Computed values

rSCAN run on BeZnS2 (P3m1), +1% uniaxial strain along [0001] finished: computed E_g^dir = 3.716 eV